DFT results

## RbMoTeO6 (P312)
PET-OMat-S (machine-learned potential) results
bulk modulus: 47 GPa

## Cd2ScGe (P4/mmm)
GGA-PBEsol results
bulk modulus: 80 GPa

## ScInF4 (C2/c)
PET-MAD-S 1.6 (machine-learned potential) results
bulk modulus: 25 GPa

## hexagonal SnPdY (P-62m, hexagonal)
SevenNet-l3i5 (machine-learned potential) results
bulk modulus: 91 GPa

## tetragonal Ti2N2O (I4/mmm, tetragonal)
WC results
bulk modulus: 179 GPa

## hexagonal InPdTi (P6_3/mmc, hexagonal)
GGA-PBEsol results
bulk modulus: 139 GPa

## hexagonal Fe5W (P-62m, hexagonal)
GGA-PBEsol results
bulk modulus: 317 GPa

## trigonal Al5Pt (P-3m1, trigonal)
PET-OMat-S (machine-learned potential) results
bulk modulus: 91 GPa

## TaRhNi (P63/mmc)
GGA-PBEsol results
bulk modulus: 264 GPa

## MgGa2Ge (P4/mmm)
GGA-PBEsol results
bulk modulus: 60 GPa

## HfSi2GeO8 (Cmmm)
PET-OMAD-S (machine-learned potential) results
bulk modulus: 253 GPa

## trigonal GaTl2La3 (P-3m1, trigonal)
HSE06 hybrid DFT results
bulk modulus: 53 GPa

## tetragonal ordered W0.5Mo0.5Rh (P4/mmm, tetragonal)
GGA-PBEsol results
bulk modulus: 309 GPa

## trigonal Al2NbHf3C2 (P3m1, trigonal)
PET-MAD-S 1.6 (machine-learned potential) results
bulk modulus: 140 GPa

## chalcopyrite ZnSiN2
PET-OMAD-S (machine-learned potential) results
bulk modulus: 202 GPa

## rhombohedral Ga2In5P3As4 (R3m, rhombohedral)
PET-MAD-S 1.6 (machine-learned potential) results
bulk modulus: 61 GPa

## monoclinic ordered CuInS0.5Se1.5 (C2, monoclinic)
GGA-PBEsol results
bulk modulus: 66 GPa

## tetragonal TlIn2Hf (I-4m2, tetragonal)
GGA-PBEsol results
bulk modulus: 82 GPa

## cubic HgBaRbAs (F-43m, cubic)
GGA-PBEsol results
bulk modulus: 28 GPa

## rhombohedral Zn5Hg2STe6 (R3m, rhombohedral)
PET-OMat-S (machine-learned potential) results
bulk modulus: 40 GPa

## Rb3YI6 (R-3)
HSE06 hybrid DFT results
bulk modulus: 9 GPa

## tetragonal Pd2Fe2ScZr3 (I4mm, tetragonal)
GGA-PBEsol results
bulk modulus: 144 GPa

## Ag2ZnSiS3Se (Cm)
GGA-PBEsol results
bulk modulus: 69 GPa

## orthorhombic MoIrRuNb (Pmmm, orthorhombic)
HSEsol results
bulk modulus: 316 GPa